Calculated properties

DFT-r2SCAN gives interstitial F (Fᵢ) diffusion in hexagonal zirconium diboride (ZrB₂) (space group P6/mmm) (remark: not checked against measurements) an activation barrier for 3D migration neglecting zero-point vibrational energy of 1.55 eV and a 3D migration energy barrier Em with zero-point correction of 1.52 eV.

RPBE on rescaled r2SCAN geometries gives interstitial Cl (Clᵢ) diffusion in cubic tungsten mononitride (WN) (space group Pm3̄m) (at rest Cl takes a site of N and pushes that atom out) (remark: not checked against measurements; the lowest interstitial has a host atom off its site, which may take a high barrier to reach; in the undisturbed crystal it would dissolve less, bind to vacancies much more strongly and perhaps move faster; a lower path may have been missed) an activation barrier for 3D migration neglecting zero-point vibrational energy of 5.08 eV and a ZPE-corrected 3D migration barrier (ZPE from r2SCAN) of 5.06 eV.

RPBE on rescaled r2SCAN geometries predicts that Ar migration by the interstitial mechanism in PtAl2 (space group Fm-3m) (at rest Ar takes a site of Pt and pushes that atom out) (remark: not checked against measurements; the lowest interstitial has a host atom off its site, which may take a high barrier to reach; in the undisturbed crystal it would dissolve less, bind to vacancies much more strongly and perhaps move faster; reaching this path from the most stable site may cost more) has an activation barrier for 3D migration neglecting zero-point vibrational energy of 1.52 eV.

PBEsol on rescaled r2SCAN geometries gives interstitial B (Bᵢ) diffusion in cubic tungsten (W) (space group Pm3̄n) (remark: the same calculation in r2SCAN missed its lab check on diffusivities) an activation barrier for 3D migration neglecting zero-point vibrational energy of 0.66 eV and a ZPE-corrected 3D migration barrier (ZPE from r2SCAN) of 0.63 eV.

DFT-r2SCAN predicts that interstitial He (Heᵢ) diffusion in cubic titanium carbide (TiC) (space group Fm3̄m) (at rest He takes a site of C and pushes that atom out) (remark: not checked against measurements; reaching this path from the most stable site may cost more) has an activation barrier for 3D migration neglecting zero-point vibrational energy of 1.10 eV and a 3D migration energy barrier Em with zero-point correction of 1.14 eV.

PBEsol on rescaled r2SCAN geometries predicts that H migration by the interstitial mechanism in Ti3SiC2 (space group P63/mmc) (remark: not checked against measurements) has an activation barrier for 3D migration neglecting zero-point vibrational energy of 1.26 eV and a ZPE-corrected 3D migration barrier (ZPE from r2SCAN) of 1.42 eV.

PBEsol on rescaled r2SCAN geometries gives interstitial F (Fᵢ) diffusion in orthorhombic iridium monosilicide (IrSi) (space group Pnma) (at rest F takes a site of Si and pushes that atom out) (remark: not checked against measurements; one hop wasn't confirmed by a DFT saddle, so a barrier may be higher) an activation barrier for 3D migration neglecting zero-point vibrational energy of 1.25 eV and a ZPE-corrected 3D migration barrier (ZPE from r2SCAN) of 1.22 eV.

RPBE on rescaled r2SCAN geometries gives S migration by the interstitial mechanism in WC (space group P-6m2) (at rest S takes a site of C and pushes that atom out) (remark: not checked against measurements; the small cell strains the saddle, raising its energy; a lower path may have been missed) an activation barrier for 3D migration neglecting zero-point vibrational energy of 4.86 eV and a ZPE-corrected 3D migration barrier (ZPE from r2SCAN) of 4.86 eV.

DFT-r2SCAN gives He migration by the interstitial mechanism in RhAl (space group Pm-3m) (remark: not checked against measurements) an activation barrier for 3D migration neglecting zero-point vibrational energy of 0.49 eV and a 3D migration energy barrier Em with zero-point correction of 0.42 eV.

DFT-r2SCAN predicts that interstitial B (Bᵢ) diffusion in cubic cobalt disilicide (CoSi₂) (space group Fm3̄m) (at rest B takes a site of Co and pushes that atom out) (remark: not checked against measurements; the lowest interstitial has a host atom off its site, which may take a high barrier to reach; in the undisturbed crystal it would dissolve less, bind to vacancies much more strongly and perhaps move faster; reaching this path from the most stable site may cost more) has an activation barrier for 3D migration neglecting zero-point vibrational energy of 2.45 eV and a 3D migration energy barrier Em with zero-point correction of 2.46 eV.

DFT-r2SCAN predicts that P migration by the interstitial mechanism in TiAl3 (space group I4/mmm) (on the way P takes a site of Al and pushes that atom out) (remark: not checked against measurements) has an activation barrier for 3D migration neglecting zero-point vibrational energy of 1.49 eV and a 3D migration energy barrier Em with zero-point correction of 1.48 eV.

PBEsol on rescaled r2SCAN geometries gives Ar migration by the interstitial mechanism in TiSi2 (space group Cmcm) (on the way Ar takes a site of Si and pushes that atom out) (remark: not checked against measurements; the lowest interstitial has a host atom off its site, which may take a high barrier to reach; the small cell strains the interstitial, raising its energy; the small cell strains the saddle, raising its energy; one hop wasn't confirmed by a DFT saddle, so a barrier may be higher; a lower path may have been missed; reaching this path from the most stable site may cost more) an activation barrier for 3D migration neglecting zero-point vibrational energy of 1.67 eV and a ZPE-corrected 3D migration barrier (ZPE from r2SCAN) of 1.67 eV.

RPBE on rescaled r2SCAN geometries predicts that interstitial He (Heᵢ) diffusion in orthorhombic molybdenum mononitride (MoN) (space group Pnma) (remark: not checked against measurements) has an activation barrier for 3D migration neglecting zero-point vibrational energy of 1.50 eV and a ZPE-corrected 3D migration barrier (ZPE from r2SCAN) of 1.47 eV.

r2SCAN+rVV10 on rescaled r2SCAN geometries predicts that Br migration by the interstitial mechanism in OsAl (space group Pm-3m) (remark: not checked against measurements; the small cell strains the interstitial, raising its energy; the small cell strains the saddle, raising its energy) has an activation barrier for 3D migration neglecting zero-point vibrational energy of 1.04 eV and a ZPE-corrected 3D migration barrier (ZPE from r2SCAN) of 1.03 eV.

RPBE on rescaled r2SCAN geometries gives interstitial Br (Brᵢ) diffusion in cubic copper (Cu) (space group Fm3̄m) (on the way Br takes a site of Cu and pushes that atom out) (remark: not checked against measurements; the small cell strains the interstitial, raising its energy; the small cell strains the saddle, raising its energy; one hop wasn't confirmed by a DFT saddle, so a barrier may be higher) an activation barrier for 3D migration neglecting zero-point vibrational energy of 0.29 eV and a ZPE-corrected 3D migration barrier (ZPE from r2SCAN) of 0.26 eV.

PBEsol on rescaled r2SCAN geometries gives interstitial O (Oᵢ) diffusion in trigonal diniobium nitride (Nb₂N) (space group P3̄1m) (remark: not checked against measurements) an activation barrier for 3D migration neglecting zero-point vibrational energy of 2.82 eV and a ZPE-corrected 3D migration barrier (ZPE from r2SCAN) of 2.82 eV.

PBEsol on rescaled r2SCAN geometries gives N migration by the interstitial mechanism in Ta2AlC (space group P63/mmc) (remark: not checked against measurements) an activation barrier for 3D migration neglecting zero-point vibrational energy of 6.22 eV and a ZPE-corrected 3D migration barrier (ZPE from r2SCAN) of 6.21 eV.

r2SCAN+rVV10 on rescaled r2SCAN geometries gives Cl migration by the interstitial mechanism in RuTi (space group Pm-3m) (remark: not checked against measurements) an activation barrier for 3D migration neglecting zero-point vibrational energy of 1.29 eV and a ZPE-corrected 3D migration barrier (ZPE from r2SCAN) of 1.27 eV.

RPBE on rescaled r2SCAN geometries gives He migration by the interstitial mechanism in Ni2Si (space group Pnma) (remark: not checked against measurements; an unconverged hop may be higher) an activation barrier for 3D migration neglecting zero-point vibrational energy of 0.68 eV and a ZPE-corrected 3D migration barrier (ZPE from r2SCAN) of 0.63 eV.

RPBE on rescaled r2SCAN geometries gives interstitial S (Sᵢ) diffusion in orthorhombic titanium monosilicide (TiSi) (space group Pnma) (remark: not checked against measurements) an activation barrier for 3D migration neglecting zero-point vibrational energy of 2.11 eV and a ZPE-corrected 3D migration barrier (ZPE from r2SCAN) of 2.10 eV.

DFT-r2SCAN gives interstitial S (Sᵢ) diffusion in tetragonal tungsten disilicide (WSi₂) (space group I4/mmm) (remark: not checked against measurements) an activation barrier for 3D migration neglecting zero-point vibrational energy of 1.89 eV and a 3D migration energy barrier Em with zero-point correction of 1.85 eV.